First-principles data

When Co6SnTeSe in I4mm (spins ferromagnetic) is calculated with HSEsol, the calculated band gap is 0.00 eV.
When Cd5Se3Te2 in R-3m is calculated with MACE-MPA-0 (machine-learned potential), the volume is 25.7 Å³/atom.
We ran hybrid DFT (HSE06) on Tl2GeI4 in I4/mmm (on the lattice of Cs2GeI4) and found that its calculated band gap is 1.21 eV.
We ran EAM (force field) on AgCo4Ni3 in P3m1 (-0.75% biaxial strain in the (0001) plane) and found that its volume is 11.8 Å³/atom.
We ran mBEEF on Nb2Cu in P63/mmc and found that its calculated band gap is 0.00 eV.
When Fr2NiF6 in Fm-3m, No. 225 (+1.5% biaxial strain parallel to (001)) is calculated with DSH, the calculated band gap is 8.25 eV.
When Cd2Mg2Se3Te in P3m1, No. 156 is calculated with PET-MAD-S 1.6 (machine-learned potential), the shear modulus (Hill average) is 15.79 GPa, the Young's modulus (Hill average) is 42.38 GPa, the elastic constant C11 is 67.19 GPa, the elastic constant C12 is 35.48 GPa, the elastic constant C13 is 31.58 GPa and the elastic constant C33 is 70.96 GPa.
When CsMnSb in P4/nmm, No. 129 (with the lattice vectors of RbMnSb) is calculated with PBEsol+DMFT, the largest lasting moment of a d shell in the paramagnet is 4.660 μB and the largest instantaneous moment of a d shell is 4.698 μB.
We ran DFT (PBEsol) on CsMnVCl6 in P312, No. 149 and found that its density of states within about 0.2 eV of the Fermi level is 0.772 states/eV per atom, its spin polarisation near the Fermi level is 100 % and its largest spin moment on one atom is 4.352 μB.
We ran DFT (r2SCAN) on Ra2SrAl2As4 in C2/m and found that its volume is 29.6 Å³/atom.
When HfWMn4 in F-43m (+3% uniaxial strain along [111]) is calculated with DFT (PBEsol), the energy relative to the unstrained cell is 9.741 meV/atom and the uniaxial stress, positive in tension is 7.906 GPa.
When LiNbIrTl in F-43m is calculated with DFT (PBEsol), the lowest optical phonon at the zone centre (negative if imaginary) is 148.3 cm⁻¹.
When Ga2Al4As3Sb3 in P3m1, No. 156 is calculated with DFT (r2SCAN), the elastic Debye temperature is 322.2 K.
We ran PET-OMat-S (machine-learned potential) on TaNb3N4 in Pmm2 and found that its volume is 10.9 Å³/atom.
We ran DD-r2SCANH on Ba2CdS3 in P-3m1, No. 164 and found that its calculated band gap is 3.43 eV.
When GaBSi4As2 in I-4 (on the lattice of GaBSi4P2) is calculated with hybrid DFT (HSE06), the calculated band gap is 0.50 eV.